{"compound": "Zr2IrP", "space_group": "P2_1/m, No. 11", "method": "DFT (LDA)", "remark": "doubtful: it includes the strain energy of another functional's geometry", "E_form [eV/atom]": -1.1}
{"compound": "SrNiAl2", "space_group": "R3m", "method": "r2SCAN+rVV10", "E_form [eV/atom]": -0.4}
{"compound": "Sc4SiGe3O14", "space_group": "R-3m", "method": "DFT-r2SCAN", "E_form [eV/atom]": -3.0}
{"compound": "Lu4C3", "space_group": "I-43d, No. 220", "method": "DFT-HSE06", "E_form [eV/atom]": -0.4}
{"compound": "SrCaPt2SiGe5", "space_group": "Amm2", "method": "DFT-r2SCAN", "E_form [eV/atom]": -0.6}
{"compound": "BaAu2", "space_group": "I4_1/amd, No. 141", "method": "DFT-PBEsol", "E_form [eV/atom]": -0.7}
{"compound": "NaSr3Sb2H", "space_group": "Immm, No. 71", "method": "SevenNet-0 (machine-learned potential)", "E_form [eV/atom]": -0.9}
{"compound": "Mn3B4", "space_group": "Immm, No. 71", "method": "PET-OMat-S (machine-learned potential)", "E_form [eV/atom]": -0.4, "experimental value": "formation enthalpy -236.4 kJ/mol (orthorhombic, 298 K)"}
{"compound": "potassium manganese fluoride (KMnF3)", "space_group": "I4/mcm, No. 140", "method": "DFT-r2SCAN", "remark": "not the ground state; doubtful: it includes the strain energy of another functional's geometry", "E_form [eV/atom]": -3.0}
{"compound": "Zr2AuAl2", "space_group": "P4/mbm, No. 127", "method": "r2SCAN-L", "remark": "doubtful: it includes the strain energy of another functional's geometry", "E_form [eV/atom]": -0.6}
{"compound": "Sc4CoSb", "space_group": "C2/c, No. 15", "method": "DFT-HSE06", "remark": "doubtful: it includes the strain energy of another functional's geometry", "E_form [eV/atom]": -0.5}
{"compound": "Ba2CdZnO2S2", "space_group": "P3m1, No. 156", "method": "DFT-HSE06", "E_form [eV/atom]": -1.8}